Calculated properties

compound & symmetry & functional & formation enthalpy [eV per atom] & measured \\
\hline
Ca₃RhIn₃Sn₂ & P6̄2m & r2SCAN meta-GGA & -0.63 & - \\
NbV8W3 & P3m1 & r2SCAN meta-GGA & -0.04 & - \\
CsCeTeSe & P3̄m1 & r2SCAN+rVV10 & -1.84 & - \\
InTiVI6 & C2 & r2SCAN+U+rVV10 & -0.74 & - \\
C₂₆H₂₆F₂O₂Ti & C2 & r2SCAN+rVV10 & -0.25 & - \\
K3NiF6 & I4/m & r2SCAN+U & -2.64 & - \\
MgTiCo₂ & P4/mmm & r2SCAN meta-GGA & -0.09 & - \\
Ag₆InBi & Pmm2 & r2SCAN meta-GGA & 0.02 & - \\
Ba₄Zn₃Ga & Pmm2 & r2SCAN meta-GGA & -0.26 & - \\
ZrCoIrSn & F4̄3m & r2SCAN meta-GGA & -0.59 & - \\
LaNi5Si2 & Immm & r2SCAN meta-GGA & -0.53 & - \\
MnHf₂S₄ & C2/m & r2SCAN meta-GGA & -1.56 & - \\
RbNaPbSe2 & C2/m & r2SCAN+rVV10 & -0.96 & - \\
Ni₃PtGa₂ & Cmmm & r2SCAN meta-GGA & -0.36 & - \\
Sr₈Au₂In & C2/m & r2SCAN meta-GGA & -0.38 & - \\
thallic bromide & R3̄ & r2SCAN+rVV10 & -0.58 & TlBr3 (phase not stated): formation enthalpy = -59 kcal/mol (298 K) \\
ScRh₃Zn₂ & P3̄m1 & r2SCAN meta-GGA & -0.72 & - \\
Ag₅SbTe₄ & C2/m & r2SCAN+rVV10 & 0.01 & - \\
TlFe₂Br₆Cl₂ & P3̄ & r2SCAN+U+rVV10 & -0.67 & - \\
Y₃Ni₅Al₁₉ & Cmcm & r2SCAN meta-GGA & -0.53 & - \\
Na₂ZnInF₈ & P2/m & r2SCAN meta-GGA & -2.57 & - \\
Ba8NiRh2 & C2/m & r2SCAN+rVV10 & -0.08 & - \\
ZrFe2GeC & Cmcm & r2SCAN meta-GGA & -0.31 & - \\
CuSbF₇ & Imma & r2SCAN+U & -2.29 & - \\
NiTeO₂ & P1 & r2SCAN+U & -0.86 & - \\
Na₂Sn₃F₈ & P1 & r2SCAN meta-GGA & -2.55 & - \\
Pd4SnSb & C2/m & r2SCAN meta-GGA & -0.42 & - \\
CaIrPt & Imma & r2SCAN meta-GGA & -0.78 & - \\
LiPb₂PdO₆ & P2₁/c & r2SCAN meta-GGA & -1.04 & - \\
V₁₂IrSi₃ & Pmmm & r2SCAN meta-GGA & -0.52 & - \\
NbRhPt₄ & Cmmm & r2SCAN meta-GGA & -0.53 & - \\
Sc₆Ag₃Zn & P2₁/m & r2SCAN meta-GGA & -0.20 & - \\